Crystal & Symmetry & Case & Method & Remark & Result \\
\hline
gaseous PH2(CF3) & - & name: (trifluoromethyl)phosphine & ωB97M-V//ωB97X-D3(BJ) & - & positive-ion energy change on relaxing from the neutral's geometry -0.79 eV \\
gaseous C3H8 & - & name: propane & ωB97M-V//ωB97X-D3(BJ) & - & adiabatic ionization energy (AIE) 10.68 eV \\
gaseous SnF(NH2)2 & - & name: diamidofluorotin & ωB97X-D3(BJ) & - & lowest Hirshfeld spin population (N_α − N_β) of one amido ligand 0.18; max. Hirshfeld spin on one NH2 ligand 0.23 \\
clean Si(001)-2×1 & - & reaction SnH4(g) → SnH3* + H* (dissociative adsorption) at the two atoms of one dimer (bare Ge and bare Ge), 2.36 nm² cell & r2SCAN+rVV10 & not checked against measurements & adsorption energy before reaction, E(adsorbed) − E(separated) -0.61 eV; energy of reaction, from isolated reactants to product -2.02 eV \\
bare TiN(100) compared with a-Si₃N₄ terminated by 4.3 NH₂ and 4.3 NH groups per nm² & - & initial uptake of bis(ethylcyclopentadienyl)ruthenium after the inhibitor hexamethyldisilazane (100 Pa; a layer with a one-molecule gap in each cell wherever it stays), at 10 Pa precursor & transition-state theory on r2SCAN+rVV10 (no better than guessing on published processes) & this method missed its lab check on sticking probabilities; first steps on ideal surfaces, not a film's selectivity; one patch of a glass that a learned potential made; the slab has a lower form; this approach missed its lab check on selectivity; uptake on Si3N4 is rough; uptake on TiN(100) is rough & lg of the uptake rate on TiN(100) relative to that on Si₃N₄, at 250 °C 18.7; lg of the uptake rate on TiN(100) relative to that on Si₃N₄, at 350 °C 15.8 \\
amorphous Al2O3 with 7.2 OH per nm² & - & reaction SiH2Cl2 → SiH2Cl* + Cl*, 1.11 nm² cell & rev-vdW-DF2//r2SCAN+rVV10 & r2SCAN+rVV10 missed its lab check on barriers; one patch of a glass that a learned potential made; other bonds change too; the slab has a lower form & TS energy relative to separated reactants -0.41 eV \\
O interstitial in amorphous InGaZnO₄ & - & at a site where it rests at charge 0 as a peroxide ion, with O bonded to In at 2.22 Å, and O bonded to Ga at 1.92 Å, Ga at 2.08 Å, In at 2.39 Å, Fermi level at the conduction band minimum, against ½O2 & HISS & a learned potential made the glass; not checked against measurements, and a related check on crystals missed; a single hole may be bound too weakly; one site in one model; includes a lasting rearrangement of the glass & formation energy in charge state -1 -0.23 eV \\
otherwise H-covered 4H-SiC(000-1) with bilayer steps & - & band of the Si-H stretch of SiH3 bonded to Si (the lower in wavenumber of 2 such; one mode per cell) at the reacting site after the step SiH4(g) → SiH3* + H* (at an atom of a step's edge and the lower terrace's nearest (bare Si and bare C); with very narrow terraces), 2.6 nm² supercell & PBEsol & the product may have lower forms & harmonic frequency ω 2091 cm^-1 \\
SiI(CH₃)₃* dissociation into SiI(CH₃)₂* and CH₃* on Mo(110) & - & - & r2SCAN+rVV10//rev-vdW-DF2 & the same calculation in rev-vdW-DF2 missed its lab check; the path may rise further; only an estimate, as no saddle converged; further bonds break past the saddle; the top lies below the separated reactants or products & forward activation barrier from the adsorbed reactant 0.30 eV; E_TS − E(gas-phase reactant) -0.96 eV \\
splitting of surface-bound Mo(NH₂)F₂ into surface-bound Mo(NH₂)F and one fluorine adatom on the (001) face of beta-Mo₂N terminated by molybdenum and nitrogen & - & - & r2SCAN+rVV10//rev-vdW-DF2 & this method puts whole depositions too far uphill & reaction energy with each species adsorbed separately 0.10 eV \\
CH3N(C)CH2CN(CH2)CH3 adsorbed on Ni(111) & - & - & r2SCAN+rVV10//rev-vdW-DF2 & the same calculation in rev-vdW-DF2 missed its lab check & formation energy relative to CH₄(g), NH₃(g) and H₂(g) 7.26 eV \\
diffusion of the O vacancy along the (-101) twin boundary in monoclinic HfO2 & - & charge +2 & HSE06 & not checked against measurements; no finite-size charge correction & ΔE_m ([010]) 1.67 eV; ΔE_m ([-10-1]) 1.28 eV; minimum migration barrier over directions, relative to the bulk value 0.44 eV \\
NH₃ adsorbed on freestanding monolayer h-BN & - & molecular adsorbate, areal density 0.74 nm⁻² & HSE06-D3//r2SCAN+rVV10 & not checked against measurements & adsorption energy, defined as E(adsorbate/surface) − E(surface) − E(free adsorbate) -0.13 eV \\
a-In–Ga–Zn–O with cation ratio In:Ga:Zn = 1:1:4 & - & O atom (bonded to 1 Ga and 2 Zn at 1.81 to 2.03 Å), defect-free, melt-quenched sample 1 & r²SCAN & such values missed their lab check; a learned potential made the glass & ¹⁷O QCC (C_Q) 3.85 MHz; η_Q 0.82 \\
interstitial B at the Σ5 (310)[001] symmetric tilt grain boundary in CsCl-type NiAl & - & 1.29 solute atoms per nm² & PBEsol + Landauer transport & the same calculation in r2SCAN missed its lab check on pure metals' clean boundaries & solute-induced increase in specific grain boundary resistance 0.040 fΩ m²; area-specific resistance 0.596 fΩ m²; mean electron reflection probability 37.5 %; Landauer G/A 0.6290 ×10¹⁵ S/m² \\
the gas-phase dissociation BMe2Br → BMeBr + CH3 & - & - & ωB97M-V//ωB97X-D3(BJ) & not checked against measurements & bond cleavage energy at 0 K 4.56 eV \\
wurtzite Al₀.₇₅Sc₀.₂₅N with Si on 4.17% of the cation sites and C on 4.17% of the anion sites & - & unstressed single-domain crystal, disorder represented by a single Al₃₄Sc₁₂Si₂C₂N₄₆ quasirandom cell & PBEsol & not checked against measurements & stiffness matrix element C11 314 GPa; stiffness matrix element C12 148 GPa; stiffness matrix element C13 127 GPa; stiffness matrix element C33 217 GPa; stiffness matrix element C44 101 GPa \\
gaseous CH2=C=O & - & name: ketene & ωB97M-V//ωB97X-D3(BJ) & - & carbon 2p content of the orbital vacated by vertical electron removal 72 %; oxygen 2p content of the orbital vacated by vertical electron removal 25 %; √⟨r²⟩ of the orbital emptied upon vertical ionization 1.4 Å \\
a free-standing (100) film of 6 cation layers cut from monoclinic (P21/c) ZrO2 & - & 2×1 cell, bare & one-shot HSE06 on r2SCAN+rVV10 orbitals and geometries & not checked against measurements; the k-mesh can miss a band edge & electron affinity from the bulk CBM, averaged over both surfaces 3.20 eV \\
MnP-type PdSi & Pnma & - & PBEsol + Boltzmann transport & the same calculation in r2SCAN missed its lab check & phonon-limited electrical resistivity along a at 295 K 11.9 micro-ohm cm; b-axis phonon-limited resistivity at 295 K 16.1 micro-ohm cm; phonon-limited electrical resistivity along c at 295 K 15.4 micro-ohm cm; direction-averaged phonon-limited resistivity at 295 K 14.2 micro-ohm cm \\
cubic Cu & Fm-3m, no. 225 & substitutional In-Rh pair (both on Cu sites), 108-site supercell, pair separation 4.42 Å, lattice-site separation 4.37 Å, 2 common host neighbors & r²SCAN & - & V_rel(pair) − ΣV_rel(isolated defects) 0.1 Å^3; maximum host-atom displacement 0.09 Å; Bader charge on In 0.44 e; d_min(In-Cu) 2.60 Å; In off-site displacement 0.02 Å; Bader charge on Rh -0.43 e \\
a-In-Ga-O (cation ratio In:Ga = 1:2) & - & Ga atom (bonded to 5 O at 1.88 to 2.07 Å), defect-free, melt-quenched sample 1 & HSE06 on r2SCAN geometries & such values missed their lab check; a learned potential made the glass & ⁷¹Ga quadrupolar coupling constant C_Q 24.4 MHz \\
gas-phase reaction AlH2(OSiMe3) → AlH + SiMe3(OH) & - & - & r2SCAN-D4//PBE0-D3(BJ) & not checked against measurements & enthalpy of reaction at 298 K 295.8 kJ/mol \\
gaseous SnH(PH3) & - & name: hydrido(phosphine)tin & ωB97M-V//ωB97X-D3(BJ) & not checked against measurements & adiabatic ionization energy (AIE) 6.38 eV \\
gas-phase reaction Ag(hfac)(CNMe) → Ag(hfac) + CNMe & - & CNMe: methyl isocyanide, hfac: hexafluoroacetylacetonato & a collision-limit estimate on ωB97M-V//PBE0-D3(BJ) & not checked against measurements & log10 of an upper bound on the high-pressure rate constant in s⁻¹ at 200 °C 2.3; log10 of an upper bound on the high-pressure rate constant in s⁻¹ at 300 °C 4.9; log10 of an upper bound on the high-pressure rate constant in s⁻¹ at 400 °C 6.7 \\
gas-phase dissociation SnMe3(CH2SiMe3) → SnMe2(CH2SiMe3) + CH3 & - & - & PBE0-D3(BJ)//ωB97X-D3(BJ) & not checked against measurements & bond cleavage energy at 0 K 2.87 eV \\
RuO(cymene) adsorbed on Ru(10-15) & - & cymene: p-cymene & rev-vdW-DF2 & this method missed its lab check; a bond is so stretched that an adsorbate may be little more than its pieces & E_f (vs. Ru(s), CH₄(g), H₂O(g), H₂(g)) 5.77 eV \\
c-Si & - & interstitial Au atom, charge +1, atom: Si with 4 Si at 2.32 to 2.57 Å and 1 Au at 2.45 Å, 2.4 Å from the defect & PBEsol ΔSCF on r2SCAN geometries & such values missed their lab check; one k-point can split like atoms by about 0.3 eV; the frozen core may make Si's shifts 10 to 20% too large & Si 2p core-level shift relative to the perfect crystal 0.56 eV \\
cubic Al₃Sc & Pm-3m, no. 221 & cobalt on an aluminum site at a coherent twin boundary (CTB) on (111) & PBEsol on r2SCAN geometries & not checked against measurements; this method finds another magnetic state & ΔE_seg (site adjacent to the fault plane, nearest position, negative = segregation favored) -0.195 eV \\
clean (100) surface of TiN & - & RuO4 adsorbed on a full inhibitor layer of HCOOH (bound by HCOOH → CHO2* + ½ H2; 5.6 per nm²), less one molecule per cell,, 1.78 nm² surface unit cell & transition-state theory on rev-vdW-DF2//r2SCAN+rVV10 & not checked against measurements; with estimated vibrations & activation energy for molecular desorption from the Arrhenius equation at 250 °C 3.76 eV; common logarithm of k_des in s⁻¹ for the molecularly adsorbed species leaving intact at 150 °C -27.0; common logarithm of k_des in s⁻¹ for the molecularly adsorbed species leaving intact at 250 °C -18.4; common logarithm of k_des in s⁻¹ for the molecularly adsorbed species leaving intact at 350 °C -12.6 \\
CrB-type ZrAl & - & r2SCAN-relaxed structure, a < c < b & r2SCAN+SOC & - & G/A (ballistic) across (111) 0.699 ×10¹⁵ S/m² \\
gas-phase dissociative electron attachment e⁻ + Fe(iPr-amd) → Fe + iPr-amd⁻ & - & iPr-amd: N,N'-diisopropylacetamidinato & PBE0-D3(BJ)//ωB97X-D3(BJ) & not checked against measurements; a ground state's spin is unsure & thermochemical threshold at 0 K 1.15 eV \\